First-principles data

Q: What does r2SCAN meta-GGA give for GaGeVO$_{5}$ (Pnma)?
A: The density is 4.66 g/cc, the formation energy ΔE$_{cp}$ relative to the most competing phases is 41 meV per atom and the energy of cohesion is 5.33 eV per atom.

Task: estimate the r2SCAN meta-GGA result for Au2SmSi2 (I4/mmm).
Answer: density 10.66 g/cc, formation energy ΔE$_{cp}$ relative to the most competing phases -17 meV per atom and DOS(E$_{F}$) 0.24 per eV per atom

Task: estimate the r2SCAN+rVV10 result for ordered Mg$_{0.75}$Cd$_{0.25}$Te (P6$_{3}$/mmc).
Answer: density 5.44 g/cc, formation energy ΔE$_{cp}$ relative to the most competing phases 64 meV per atom and energy of cohesion 2.94 eV per atom

Task: estimate the r2SCAN meta-GGA result for Y$_{2}$Co$_{9}$Si (Immm).
Answer: density 7.38 g/cc, formation energy ΔE$_{cp}$ relative to the most competing phases 49 meV per atom, energy of cohesion 4.80 eV per atom and DOS(E$_{F}$) 0.97 per eV per atom

Q: What does r2SCAN+rVV10 give for Sc$_{5}$Sb$_{2}$Te$_{2}$ (Cmce)?
A: The density is 5.70 g/cc, the formation energy ΔE$_{cp}$ relative to the most competing phases is 83 meV per atom, the energy of cohesion is 4.62 eV per atom and the DOS(E$_{F}$) is 0.84 per eV per atom.

Task: estimate the r2SCAN+U result for LiVO$_{3}$ (lithium metavanadate) (P2$_{1}$/c).
Answer: density 3.01 g/cc
Measurements on LiVO3 (monoclinic, C2/c) find a density of 3.0005 g/cm³.

Task: estimate the r2SCAN meta-GGA result for Nb$_{2}$SiBAs$_{2}$ (P$\bar{4}$m2).
Answer: density 6.99 g/cc, formation energy ΔE$_{cp}$ relative to the most competing phases 197 meV per atom, energy of cohesion 5.38 eV per atom and DOS(E$_{F}$) 0.25 per eV per atom

Task: estimate the r2SCAN+U result for K$_{2}$MnBAsO$_{6}$ (P2$_{1}$).
Answer: density 3.16 g/cc and formation energy ΔE$_{cp}$ relative to the most competing phases 46 meV per atom

Task: estimate the r2SCAN+rVV10 result for CdZnTeSe (R3m).
Answer: density 5.65 g/cc, formation energy ΔE$_{cp}$ relative to the most competing phases 32 meV per atom and energy of cohesion 2.70 eV per atom

Task: estimate the r2SCAN meta-GGA result for Sc3Hf6Co8 (I4/mmm).
Answer: density 9.96 g/cc, formation energy ΔE$_{cp}$ relative to the most competing phases 5 meV per atom, energy of cohesion 5.56 eV per atom and DOS(E$_{F}$) 0.37 per eV per atom

Q: What does r2SCAN meta-GGA give for YInAs2 (P3m1)?
A: The density is 5.39 g/cc, the formation energy ΔE$_{cp}$ relative to the most competing phases is 229 meV per atom and the energy of cohesion is 3.94 eV per atom.

Task: estimate the DFT (PBEsol) result for CsK$_{2}$Pd$_{4}$Sn$_{2}$ (Fmm2).
Answer: density 4.58 g/cc, formation energy ΔE$_{cp}$ relative to the most competing phases 49 meV per atom and DOS(E$_{F}$) 0.63 per eV per atom

Task: estimate the r2SCAN meta-GGA result for Pt3AuHgIn (C2/m).
Answer: density 17.68 g/cc, formation energy ΔE$_{cp}$ relative to the most competing phases 82 meV per atom, energy of cohesion 4.12 eV per atom and DOS(E$_{F}$) 0.45 per eV per atom

Q: What does r2SCAN meta-GGA give for Sc$_{2}$Co$_{3}$Si (P6$_{3}$/mmc)?
A: The density is 5.90 g/cc, the formation energy ΔE$_{cp}$ relative to the most competing phases is 14 meV per atom, the energy of cohesion is 4.98 eV per atom and the DOS(E$_{F}$) is 0.68 per eV per atom.

Q: What does r2SCAN meta-GGA give for pyrochlore holmium titanate?
A: The density is 7.03 g/cc and the formation energy ΔE$_{cp}$ relative to the most competing phases is 14 meV per atom.
When Ho2Ti2O7 (Fd-3m) is measured, the density is 6940 kg/m³.

Task: estimate the r2SCAN+rVV10 result for Ti2Co2SnTe (P-4m2).
Answer: density 7.66 g/cc, formation energy ΔE$_{cp}$ relative to the most competing phases -17 meV per atom and energy of cohesion 4.86 eV per atom

Task: estimate the r2SCAN meta-GGA result for Mn$_{4}$FeGa$_{3}$ (P4/mmm).
Answer: density 7.45 g/cc, formation energy ΔE$_{cp}$ relative to the most competing phases 28 meV per atom, energy of cohesion 3.43 eV per atom and DOS(E$_{F}$) 0.45 per eV per atom

Q: What does r2SCAN+rVV10 give for Lu$_{2}$Zr$_{5}$O$_{13}$ (I$\bar{4}$m2)?
A: The density is 7.08 g/cc, the formation energy ΔE$_{cp}$ relative to the most competing phases is 79 meV per atom and the energy of cohesion is 7.57 eV per atom.

Task: estimate the r2SCAN+rVV10 result for KNaSr$_{3}$Ir$_{8}$Si$_{8}$ (I4mm).
Answer: density 8.83 g/cc, formation energy ΔE$_{cp}$ relative to the most competing phases 21 meV per atom, energy of cohesion 5.91 eV per atom and DOS(E$_{F}$) 0.29 per eV per atom

Task: estimate the r2SCAN meta-GGA result for Zr6Sn3C4 (P63/mmc).
Answer: density 7.10 g/cc, formation energy ΔE$_{cp}$ relative to the most competing phases 40 meV per atom, energy of cohesion 6.56 eV per atom and DOS(E$_{F}$) 0.27 per eV per atom

Task: estimate the r2SCAN meta-GGA result for Zr$_{3}$TiGe$_{5}$ (P6$_{3}$/mcm).
Answer: density 6.99 g/cc, formation energy ΔE$_{cp}$ relative to the most competing phases 161 meV per atom, energy of cohesion 5.17 eV per atom and DOS(E$_{F}$) 0.43 per eV per atom

Task: estimate the r2SCAN meta-GGA result for VMoC (P3m1).
Answer: density 7.57 g/cc, formation energy ΔE$_{cp}$ relative to the most competing phases 72 meV per atom, energy of cohesion 6.33 eV per atom and DOS(E$_{F}$) 0.47 per eV per atom

Task: estimate the r2SCAN meta-GGA result for LaMn$_{3}$Ti$_{4}$O$_{12}$ (Im$\bar{3}$).
Answer: density 5.28 g/cc, formation energy ΔE$_{cp}$ relative to the most competing phases 30 meV per atom, energy of cohesion 6.31 eV per atom and DOS(E$_{F}$) 0.23 per eV per atom

Q: What does r2SCAN meta-GGA give for pyrochlore bismuth pyrotitanate?
A: The density is 7.56 g/cc, the formation energy ΔE$_{cp}$ relative to the most competing phases is 56 meV per atom and the energy of cohesion is 5.45 eV per atom.

Task: estimate the r2SCAN+rVV10 result for Hf$_{8}$Tl$_{3}$Pb$_{3}$B$_{4}$Bi$_{2}$ (Pmm2) (no spin).
Answer: density 12.12 g/cc, energy of cohesion 5.46 eV per atom and DOS(E$_{F}$) 0.346 per eV per atom

Task: estimate the r2SCAN+rVV10 result for Cs$_{2}$TeSe$_{4}$ (C2/m).
Answer: density 4.79 g/cc, formation energy ΔE$_{cp}$ relative to the most competing phases -15 meV per atom and energy of cohesion 2.90 eV per atom

Q: What does r2SCAN+rVV10 give for As$_{2}$Te$_{3}$ (arsenic tritelluride) (P2$_{1}$/c)?
A: The density is 5.74 g/cc, the formation energy ΔE$_{cp}$ relative to the most competing phases is 23 meV per atom and the energy of cohesion is 2.71 eV per atom.
As measured, it has a density of 6.1 g/cm³. As measured, As2Te3 (C2/m) has a cohesive energy of 2.64 eV per atom (heats of formation).

Task: estimate the r2SCAN+rVV10 result for In2Te2S (Imm2).
Answer: density 5.25 g/cc, formation energy ΔE$_{cp}$ relative to the most competing phases 45 meV per atom and energy of cohesion 3.17 eV per atom

Q: What does r2SCAN+rVV10 give for Cs2TiTe3 (Cmcm)?
A: The density is 4.63 g/cc, the formation energy ΔE$_{cp}$ relative to the most competing phases is -26 meV per atom and the energy of cohesion is 3.48 eV per atom.

Task: estimate the r2SCAN+rVV10 result for LiBN (Immm).
Answer: density 1.93 g/cc, formation energy ΔE$_{cp}$ relative to the most competing phases 115 meV per atom, energy of cohesion 5.12 eV per atom and DOS(E$_{F}$) 0.05 per eV per atom

Task: estimate the r2SCAN meta-GGA result for K$_{2}$SnCl$_{3}$F (Cc).
Answer: density 2.78 g/cc, formation energy ΔE$_{cp}$ relative to the most competing phases 30 meV per atom and energy of cohesion 3.42 eV per atom

Task: estimate the r2SCAN+rVV10 result for YbZrS$_{3}$ (R$\bar{3}$).
Answer: density 5.21 g/cc, formation energy ΔE$_{cp}$ relative to the most competing phases 49 meV per atom and energy of cohesion 5.54 eV per atom